At the PBEsol level, the band of the antisymmetric Si-O stretch of O bonded to two Si (one mode per cell) at the reacting site before the step O-SiMe3* + ZrCl4 → O-ZrCl3* + SiMe3Cl (earlier: SiMe3(NMe2) binds at O-H and loses NMe2 as HNMe2) on α-cristobalite SiO2(101) with 4.9 single silanols per nm² (1.6 nm² cell) (remark: not checked against measurements; rough, from few k-points) shows an IR intensity per cell summed over both in-plane directions of 12 km/mol. According to PBEsol, the band of the bend of SiH bonded to three Si (8 modes per cell) beside the reacting site before the step GeCl4(g) → GeCl3* + Cl* (at two bonded surface atoms (bare Si and bare Si)) on otherwise H-terminated Si(110) (1.3 nm² cell) (remark: not checked against measurements) has an IR intensity per cell with the field normal to the surface of 3.4 km/mol. According to rev-vdW-DF2, the band of the rock of NH2 bonded to two Si (one mode per cell) at the reacting site after the step N-MoF5* + NH3 → N-MoF4(NH2)* + HF (earlier: MoF6 binds at N-H and loses F as HF; one surface proton had also moved) on β-Si3N4(0001) with 6.0 NH2/nm² and 6.0 NH/nm² (1.5 nm² cell) (remark: not checked against measurements; the product may have lower forms; less sure, as it couples to atoms that were held) has an IR intensity per cell with the field normal to the surface of 5.9 km/mol.